Computed values

We ran DD-r2SCANH with spin-orbit coupling on Li₃SbO₄ [No. 13] and found that its DD-r²SCANH Eg(min. direct) − Eg(fundamental) is 0.14 eV.
We ran RPBE on the (001) surface of CeFeGe3 [I4mm] and found that its DFT-RPBE H₂ dissociation barrier starting from the gas-phase molecule is 0.37 eV, its RPBE energy of H₂ fragments coadsorbed on neighboring sites is -0.27 eV and its transition-state energy ETS for dissociative adsorption of H₂ with the RPBE functional is 0.37 eV.
We ran r2SCAN+rVV10 on a TlRb₃As₂(211) slab [No. 72] (remark: perhaps lowered by a distortion) and found that its surface formation energy is 0.27 J/m^2.
We ran r2SCAN on Zn₂Ba₄SiSb₃ [No. 8] and found that its total magnetic moment per atom is 0.00 μ_B/atom.
We ran r2SCAN+rVV10 on Rb₅TeCl₃ [No. 63] and found that its E_f is -1.88 eV per atom.
Experimentally, TaSe2 (P-3m1) has a density of 8.569 g/cm³ (1T). We ran r2SCAN+rVV10 on 1T-TaSe₂ and found that its density is 8.48 g/cm3, its energy of cohesion is 5.49 eV per atom and its density of states at the Fermi level is 0.53 per eV per atom.
When TlAcOF2 [P4/nmm] is calculated with vdW-DF-cx, the total magnetic moment per atom is 0.00 μ_B/atom.
We ran r2SCAN on Ca₂SrSi₂O₇ [No. 139] and found that its total magnetic moment per atom is 0.00 μ_B/atom.
We ran optB86b-vdW on Y₂GeI₂ [No. 166] and found that its calculated direct band gap is 0.50 eV.
When NpNBr [No. 129] is calculated with r2SCAN, the E_f is -1.84 eV per atom.
When the (001) surface of Cd2Sb2O7 [Imma] is calculated with r2SCAN+rVV10, the EA (semi-local DFT) is 4.75 eV and the ionization potential (semilocal DFT) is 6.29 eV.
We ran G₀W₀@r2SCAN on ZnAg₂SiO₄ [No. 82] and found that its calculated G₀W₀ gap is 2.39 eV.
We ran HSE06 defect energies with mass action on WS₂:Nb (5% MoS₂, [Nb] = 10^20.46 cm⁻³, growth temperature 960 °C, anion share 0.85) (remark: an upper limit) and found that its log10 of the compensating charge concentration in cm⁻³ is 12.
We ran r2SCAN+rVV10 on KInZr2O6 [P-1] and found that its total magnetic moment per atom is 0.00 μ_B/atom.
When the (011) surface of MoPt [Pmma] is calculated with PBE, the surface formation energy is 2.38 J/m^2.
We ran r2SCAN on GaSb grown at 600 °C (anion share 0.8) with Be at a doping level of 10^20.3 cm⁻³ and found that its base-10 logarithm of the hole concentration per cm³ is 20.30, its acceptor level measured from the valence-band edge is 0.00997 eV, its log₁₀ of the solute saturation concentration in cm⁻³ is 20.51 and its solute supersaturation Δμ is -0.145 eV.